| formula | symmetry | case | method | DOS within ~0.4 eV of E<sub>F</sub> [states/eV per atom] |
|---|---|---|---|---|
| hafnium aluminum nitride (Hf<sub>3</sub>AlN) | Cmcm, No. 63 | B-for-N substitution (BN), substituted fraction x = 1/6 | r²SCAN | 0.474 |